DFT results

* 15R-ZnS (R3m, #160): r2SCAN lattice parameter a 3.807 Å, lattice parameter c 46.81 Å; vs observed: a = 3.82, c = 46.8 Å (15R, hexagonal axes)
* Y3C2 (R-3m, #166): HSE06 (remark: doubtful: it includes the strain energy of another functional's geometry) E_f -0.4 eV per atom